Task: estimate the r²SCAN result for TiAl3N4 [P-43m].
Answer: net magnetic moment 0.10 μB/atom

Task: estimate the LAK result for VSnGe2 [P-4m2].
Answer: net magnetic moment 0.25 μB/atom

Q: What does GGA-PBE give for Ni9Li5P7 [P-6]?
A: The net magnetic moment is 0.00 μB/atom.

Q: What does GGA-PBE give for AgTi2 [P6_3/mmc] (on the lattice of Ti2Ga)?
A: The net magnetic moment is 0.54 μB/atom.